Formula  Symmetry  Functional  Remark  Mixing energy relative to Tl3AgH4 and K3AgH4 in the Imm2 structure [meV atom⁻¹]
K2TlAgH4  Imm2, #44  hybrid DFT (HSE06)  doubtful: the cell and its end members may not have kept one structure  -108.9
KTl2AgH4  Imm2  hybrid DFT (HSE06)  doubtful: the cell and its end members may not have kept one structure  -16.64